First-principles data

According to r²SCAN+rVV10, Fm-3m HfC(100) on Fm-3m Rh(111) has an interfacial work of separation of 3.47 J m⁻², a shortest distance across the interface of 2.09 Å and a work function difference (HfC minus Rh) of -1.04 eV.

At the r²SCAN+rVV10 level, I4/m Ti4O5(001) on Im-3m Mo(100) shows an interfacial work of separation of 3.46 J m⁻² and a shortest distance across the interface of 2.18 Å.

At the r²SCAN+rVV10 level, Pm-3m PrCd(110)/Pm-3m SrTiO3(110) shows a shortest distance across the interface of 2.42 Å and an interfacial dipole shift of -0.421 eV.

According to r²SCAN+rVV10, ML GaSe contacted by HfN(100) (remark: the sheet didn't stay whole) has a work of separation without relaxation of 1.90 J m⁻², an equilibrium interlayer distance deq of 2.79 Å, a contact work function of 2.29 eV and a ΔE_vac on adding the sheet of 2.01 eV.

At the r²SCAN+rVV10 level, P6_3/mmc Ti2GaN(0001)/Fm-3m Ag(111), fit 2 shows an interfacial work of separation of 3.28 J m⁻², a shortest distance across the interface of 2.62 Å and a work function difference (Ti2GaN minus Ag) of 0.381 eV.

According to r²SCAN+rVV10, the Ga2O3(0001) (corundum type)/Pd(001) interface has an interlayer distance at the interface of 1.96 Å.

According to r²SCAN+rVV10, I4_1/amd Sn(100)/Fd-3m LaMg2(110) has an interfacial work of separation of 2.12 J m⁻², a shortest distance across the interface of 2.93 Å and a work function difference (Sn minus LaMg2) of 0.819 eV.

At the r²SCAN+rVV10 level, P-4m2 AlInP2(100) [zincblende (110)] on P21/c Ag2SiS3(001) shows an interfacial work of separation of 0.599 J m⁻², a shortest distance across the interface of 2.37 Å and an interfacial dipole shift of 0.227 eV.